First-principles data

Task: estimate the r2SCAN+rVV10 + SOC result for substitutional Hf on the Se site in freestanding 1T-HfSe2 monolayer (remark: such values missed their lab check).
Answer: transition level above valence band (+2/+1) 0.17 eV, transition level below conduction band (+2/+1) 0.61 eV, transition level relative to the vacuum level (+2/+1) -5.54 eV, transition level above valence band (-1/-2) 1.23 eV, transition level below conduction band (-1/-2) -0.45 eV and transition level relative to the vacuum level (-1/-2) -4.48 eV